Computed values

With r2SCAN meta-GGA, we obtain for the point defect N$_{i}$ in AlN (charge state +1, Cs symmetry) a N-N bond distance at the defect site of 1.274 Å and a total spin magnetic moment of 2 Bohr magnetons.

With r2SCAN meta-GGA, we obtain for the Fe$_{Ga}$-N$_{i}$ complex in GaN (charge state -1, Cs symmetry) a N-N bond distance at the defect site of 1.402 Å and a total spin magnetic moment of 3 Bohr magnetons.

Calculations on the point defect N$_{i}$ in BN (F$\bar{4}$3m) (charge state -1, D$_{2d}$ symmetry) with HSE06 at r²SCAN's lattice yield a N-N bond distance at the defect site of 1.306 Å.

With r²SCAN+rVV10, we obtain for an N atom (in N2O; bonded to N and O) of reacted N2O (turned into CH3N2O (with CH3 from the slab, on Si)) on CH$_3$-capped (101) facet of SiO$_2$ in the α-cristobalite phase with 4.9 Si–CH$_3$ bonds per nm² (θ = 0.61 nm⁻²) (remark: other products may be lower) a N-N bond distance of 1.20 Å, an internuclear distance of the nitrogen-oxygen bond of 1.50 Å and a z coordinate relative to the highest non-hydrogen atom of the slab without adsorbate of 0.0 Å.

Calculations on an N atom (bonded to N, and to 3 W of the surface; one of 2 alike) of intact adsorbed N2 on bare W(110) (coverage 0.88 per nm²) with r²SCAN+rVV10 yield a N-N bond distance of 1.33 Å, a shortest N–W bond length to the surface of 2.06 Å, a N-W bond length to surface (max) of 2.21 Å and a z coordinate relative to the highest non-hydrogen atom of the slab without adsorbate of 1.3 Å.

With r²SCAN+rVV10, we obtain for an N atom (bonded to N) of intact adsorbed N2 on clean Ir(111) (θ = 0.98 nm⁻²) a N-N bond distance of 1.11 Å and a z coordinate relative to the highest non-hydrogen atom of the slab without adsorbate of 3.2 Å.

Calculations on the N$_{O}$-N$_{O}$ complex in monoclinic HfO$_2$ (P2$_1$/c) (net charge +3, oxygen site of coordination number 3, defect symmetry C1) with HSE06 at r²SCAN's lattice yield a N-N bond distance at the defect site of 1.167 Å.

Calculations on the N$_{O}$-N$_{O}$ complex in alpha-Al$_2$O$_3$ (R$\bar{3}$c) (charge state 0, C1 symmetry) with r2SCAN meta-GGA yield a N-N bond distance at the defect site of 1.713 Å and a total spin magnetic moment of 0 Bohr magnetons.

With r²SCAN+rVV10, we obtain for an N atom (bonded to N and O, and to Ti of the surface) of intact adsorbed N2O on bare (100) face of TiN (θ = 0.86 nm⁻²) (remark: at best metastable, as a reacted form is lower) a N-N bond distance of 1.20 Å, an internuclear distance of the nitrogen-oxygen bond of 1.32 Å, a nitrogen–titanium bond distance to the surface of 1.94 Å and a z coordinate relative to the highest non-hydrogen atom of the slab without adsorbate of 1.8 Å.

With PBEsol at r²SCAN's lattice, we obtain for the N$_{O}$-N$_{O}$ complex in sinoite (Si$_2$N$_2$O) (defect charge +2, near-Cs geometry, strictly C1) a N-N bond distance at the defect site of 1.274 Å.

Calculations on an N atom (in N2; bonded to N, and to Ni of the surface) of reacted N2O (split into N2 (on Ni) and O (on Al and Ni)) on bare (110) face of NiAl (θ = 1.08 nm⁻²) with r²SCAN+rVV10 (remark: other products may be lower) yield a N-N bond distance of 1.11 Å, a nitrogen–nickel bond distance to the surface of 1.84 Å and a z coordinate relative to the highest non-hydrogen atom of the slab without adsorbate of 1.9 Å.

Calculations on the N$_{O}$-N$_{O}$ complex in β-Ga$_2$O$_3$ (C2/m) (charge 0, at a 3-fold site of O, C2h symmetry) with r2SCAN meta-GGA yield a N-N bond distance at the defect site of 1.546 Å and a total spin magnetic moment of 0 Bohr magnetons.

Calculations on an N atom (in N2, which has no bond to the surface; bonded to N; one of 2 alike) of reacted N2O (split into N2 (with no bond to the surface) and O (on Si)) on H–Si(111) (one Si–H bond per top-layer atom) (θ = 0.87 nm⁻²) with r²SCAN+rVV10 (remark: other products may be lower) yield a N-N bond distance of 1.09 Å and a z coordinate relative to the highest non-hydrogen atom of the slab without adsorbate of 3.5 Å.

Calculations on an N atom (bonded to N and C, and to 2 Ru of the surface) of intact adsorbed benzotriazole on clean Ru(0001) (θ = 0.99 nm⁻²) with r²SCAN+rVV10 yield a N-N bond distance of 1.37 Å, an internuclear distance of the nitrogen-carbon bond of 1.38 Å, a shortest N–Ru bond length to the surface of 2.26 Å, a N-Ru bond length to surface (max) of 2.55 Å and a z coordinate relative to the highest non-hydrogen atom of the slab without adsorbate of 1.9 Å.

Calculations on N on O's site next to N on O's site in InGaZnO4 (P2/m) (Ga and Zn ordered in rows, charge +2, C1 symmetry) with PBEsol at r²SCAN's lattice (remark: the ground state's spin is unsure) yield a N-N bond distance at the defect site of 1.294 Å.

With r²SCAN+rVV10, we obtain for an N atom (in C6H4N3; bonded to N and C, and to Zr of the surface) of reacted benzotriazole (split into C6H4N3 (on Zr) and H (on O)) on hydroxylated monoclinic ZrO$_2$($\bar{1}$11) surface (4.5 bridging OH/nm²) (θ = 0.75 nm⁻²) (remark: other products may be lower) a N-N bond distance of 1.34 Å, an internuclear distance of the nitrogen-carbon bond of 1.35 Å, a nitrogen–zirconium bond distance to the surface of 2.38 Å and a z coordinate relative to the highest non-hydrogen atom of the slab without adsorbate of 0.7 Å.

With r²SCAN+rVV10, we obtain for an N atom (in N2; bonded to N) of reacted N2O (split into N2 (on Co) and O (on Co)) on clean Co(0001) (θ = 1.19 nm⁻²) (remark: other products may be lower) a N-N bond distance of 1.11 Å and a z coordinate relative to the highest non-hydrogen atom of the slab without adsorbate of 3.1 Å.

With r²SCAN+rVV10, we obtain for a surface N atom (bonded to N and 2 Si; 3.0 Å below the adsorbate-free surface's top heavy atom) beside reacted F2 (split into 2 × F (on Si)) on amorphous Si$_3$N$_4$ bearing 4.3 NH$_2$ groups and 4.3 NH groups per square nanometer (θ = 0.86 nm⁻²) (remark: one small patch, and a learned potential made the glass; the surface is metastable, as it has a lower form; other products may be lower) a N-N bond distance of 1.43 Å, a shortest N–Si bond length of 1.72 Å and a longest N–Si bond length of 1.74 Å.

Calculations on N on O's site next to N on O's site in wurtzite ZnO (P63mc) (charge +2, C1 symmetry) with RPBE at r²SCAN's lattice (remark: the structure may be metastable in r2SCAN; the structure changed as it relaxed) yield a N-N bond distance at the defect site of 1.126 Å.